Formula	Case	Functional	Remark	Result
bulk Si (Fd-3m) containing Ge_Si defects at a site fraction of 0.781% (3.9×10²⁰ cm⁻³)	periodic array of neutral dopants, at the undoped r2SCAN lattice, no spin-orbit coupling	TASK on r2SCAN geometries	not checked against measurements	impurity potential seen by electrons 0.04 eV from EC at a crystal momentum transfer of 0.58 Å⁻¹ (rms matrix element × V_cell) 16 eV Å³
antimony-doped SnO2 (P42/mnm) with [Sb_Sn] = 8.6×10²⁰ cm⁻³ (3.12% of that sublattice)	periodic array of neutral dopants, at the undoped r2SCAN lattice, no spin-orbit coupling	LAK on r2SCAN geometries	not checked against measurements	impurity potential seen by electrons 1.28 eV from EC at a crystal momentum transfer of 0.66 Å⁻¹ (rms matrix element × V_cell) 120 eV Å³
P63mc ZnO containing 1.2×10²¹ cm⁻³ of Se_O substitutional defects (2.78% of O sites)	periodic array of neutral dopants, at the undoped r2SCAN lattice, no spin-orbit coupling	TASK on r2SCAN geometries	not checked against measurements	impurity potential seen by electrons 1.05 eV from EC at a crystal momentum transfer of 0.60 Å⁻¹ (rms matrix element × V_cell) 51 eV Å³
bulk Ge (Fd-3m) containing Si_Ge defects at a site fraction of 0.463% (2.0×10²⁰ cm⁻³)	periodic array of neutral dopants, at the undoped r2SCAN lattice, no spin-orbit coupling, conduction band edge taken at L	r²SCAN	not checked against measurements	impurity potential seen by electrons 0.03 eV from EC at a crystal momentum transfer of 1.11 Å⁻¹ (rms matrix element × V_cell) 19 eV Å³
ZnO (P63mc) with Al on 2.08% of the Zn sites (8.8×10²⁰ cm⁻³)	periodic array of neutral dopants, at the undoped r2SCAN lattice, no spin-orbit coupling	r²SCAN	not checked against measurements	impurity potential seen by electrons 1.05 eV from EC at a crystal momentum transfer of 0.60 Å⁻¹ (rms matrix element × V_cell) 12 eV Å³
InP:Bi (F-43m, [Bi] = 1.2×10²¹ cm⁻³, 6.25% of the P sublattice)	periodic array of neutral dopants, at the undoped r2SCAN+rVV10 lattice, no spin-orbit coupling	TASK on r2SCAN geometries	not checked against measurements	impurity potential seen by electrons 0.81 eV from EC at a crystal momentum transfer of 1.07 Å⁻¹ (rms matrix element × V_cell) 23 eV Å³
ZnO (P63mc) with In on 2.08% of the Zn sites (8.8×10²⁰ cm⁻³)	periodic array of neutral dopants, at the undoped r2SCAN lattice, no spin-orbit coupling	r²SCAN	not checked against measurements	impurity potential seen by electrons 1.05 eV from EC at a crystal momentum transfer of 0.60 Å⁻¹ (rms matrix element × V_cell) 100 eV Å³
GaAs (F-43m) with Te replacing 3.7% of the As atoms (8.1×10²⁰ cm⁻³)	periodic array of neutral dopants, at the undoped r2SCAN lattice, no spin-orbit coupling	TASK on r2SCAN geometries	not checked against measurements	impurity potential seen by electrons 0.49 eV from EC at a crystal momentum transfer of 0.64 Å⁻¹ (rms matrix element × V_cell) 20 eV Å³
SnO2 (P42/mnm) with Ge on 3.12% of the Sn sites (8.6×10²⁰ cm⁻³)	periodic array of neutral dopants, at the undoped r2SCAN lattice, no spin-orbit coupling	LAK on r2SCAN geometries	not checked against measurements	impurity potential seen by electrons 1.28 eV from EC at a crystal momentum transfer of 0.66 Å⁻¹ (rms matrix element × V_cell) 22 eV Å³
Ga-site-doped InGaZnO4 (R3m, Zr/(Zr + Ga) = 4 at.%, N_Zr = 4.9×10²⁰ cm⁻³)	crystal with Ga and Zn in separate layers, periodic array of neutral dopants, at the undoped r2SCAN lattice, no spin-orbit coupling	r²SCAN	not checked against measurements	impurity potential seen by electrons 0.80 eV from EC at a crystal momentum transfer of 0.50 Å⁻¹ (rms matrix element × V_cell) 19 eV Å³
Sb-doped ZnO (P63mc, 2.08% of Zn sites substituted, 8.8×10²⁰ cm⁻³)	periodic array of neutral dopants, at the undoped r2SCAN lattice, site symmetry 3m, no spin-orbit coupling	LAK on r2SCAN geometries	not checked against measurements; another form is close in energy, and other methods may prefer it	impurity potential seen by electrons 1.05 eV from EC at a crystal momentum transfer of 0.60 Å⁻¹ (rms matrix element × V_cell) 95 eV Å³
Si3Ge (space group P-4m2) in which C replaces 2.08% of the Ge atoms (2.5×10²⁰ cm⁻³)	ordered alloy, periodic array of neutral dopants, at the undoped r2SCAN lattice, no spin-orbit coupling	LAK on r2SCAN geometries	not checked against measurements	impurity potential seen by electrons 0.18 eV from EC at a crystal momentum transfer of 0.38 Å⁻¹ (rms matrix element × V_cell) 94 eV Å³
Ga-doped ZnO (P63mc, 1.39% of Zn sites substituted, 5.9×10²⁰ cm⁻³)	periodic array of neutral dopants, at the undoped r2SCAN lattice, no spin-orbit coupling	r²SCAN	not checked against measurements	impurity potential seen by electrons 0.54 eV from EC at a crystal momentum transfer of 0.40 Å⁻¹ (rms matrix element × V_cell) 71 eV Å³
P63mc ZnO containing 2.6×10²¹ cm⁻³ of Sc_Zn substitutional defects (6.25% of Zn sites)	periodic array of neutral dopants, at the undoped r2SCAN lattice, no spin-orbit coupling	TASK on r2SCAN geometries	not checked against measurements	impurity potential seen by electrons 1.05 eV from EC at a crystal momentum transfer of 0.60 Å⁻¹ (rms matrix element × V_cell) 21 eV Å³
Si-doped β-Ga2O3 (C2/m, 4.17% of Ga sites substituted, 1.6×10²¹ cm⁻³)	periodic array of neutral dopants, site beside 4 O, at the undoped r2SCAN lattice, site symmetry m, no spin-orbit coupling	HSE06 on r2SCAN geometries	not checked against measurements	impurity potential seen by electrons 1.21 eV from EC at a crystal momentum transfer of 0.67 Å⁻¹ (rms matrix element × V_cell) 39 eV Å³